Relaxed structures from a DFT study of the aqueous oxidation of the Si-Si bond of SiF3-Si(SiH3)3 (a cluster model of silicon) by HO2⁻; 3 further explicit waters, multistep oxidation

They can include metastable forms and fragments. Learned potentials proposed many of the starting structures.

An intermediate (3 F, 16 H, 5 O and 5 Si atoms, charge -1, singlet), relaxed in B3LYP-D4 in a continuum of water:
29
pbc="F F F"
F 2.017 -0.229 2.133
Si 0.49 0.298 1.631
F -0.319 -0.652 2.779
F 0.54 1.608 2.719
Si 0.276 -1.371 -0.086
Si 1.949 -1.297 -1.721
Si 0.441 -3.512 0.852
Si -1.768 -1.369 -1.223
O 1.094 1.341 0.312
O 1.631 2.674 0.653
O -1.376 0.946 1.208
O -0.065 2.313 -1.939
O -1.775 3.237 -0.031
H 3.3 -1.183 -1.101
H 1.969 -2.521 -2.573
H 1.787 -0.136 -2.64
H 1.691 -3.669 1.648
H 0.449 -4.588 -0.182
H -0.699 -3.803 1.767
H -2.913 -1.57 -0.292
H -1.849 -2.452 -2.246
H -2 -0.084 -1.941
H 1.315 2.783 1.574
H -1.504 1.853 0.789
H -1.972 0.898 1.972
H -0.519 1.631 -2.456
H 0.369 1.825 -1.195
H -1.356 3.996 0.403
H -1.202 3.036 -0.815
